Simulation summary

Compound, Space group, Case, Theory, Remark, dNN(Hf–N) at q = +1 [Å], "Hf displacement from the ideal lattice site, charge state +1 [Å]", dNN(Hf–N) at q = 0 [Å], "Hf displacement from the ideal lattice site, charge state 0 [Å]", dNN(Hf–N) at q = -2 [Å], "Hf displacement from the ideal lattice site, charge state -2 [Å]"
orthorhombic Si2CN4, "Aea2, orthorhombic", Hf_Si, DD-RSH-CAM, this charge state isn't settled, 2.00, 0.25, 1.99, 0.25, 1.97, 0.28